Computed values

formula & symmetry & system & method & maximum dynamically screened moment of a d shell in the paramagnetic state [μB] & largest instantaneous d-shell magnetic moment [μB] & quasiparticle mass enhancement \\
\hline
Co$_{2}$PdPtMn$_{8}$ intermetallic & C2/m, No. 12 & on the lattice of Co2PdPtNi8 & PBEsol+DMFT & 1.370 & 2.468 & 2.712 \\
CrAl intermetallic & Fd$\bar{3}$m, No. 227 & - & PBEsol+DMFT & 0.151 & 1.991 & 1.299 \\
Cr$_{4}$GaTe$_{4}$Se$_{4}$ & F$\bar{4}$3m, No. 216 & - & PBEsol+DMFT & 0.617 & 2.069 & 1.612 \\
TaMo$_{2}$B$_{2}$ (tantalum molybdenum boride) & P4/mbm, No. 127 & +1.6% biaxial strain in the (001) plane & PBEsol+DMFT & 0.095 & 1.710 & 1.060 \\